First-principles data

K3RbCd4Cl12 [Im-3m] by RPBE (remark: doubtful: it includes the strain energy of another functional's geometry) → ΔH_mix relative to RbCdCl3 (Pm-3m) and KCdCl3 (Pm-3m) -0.030 meV atom⁻¹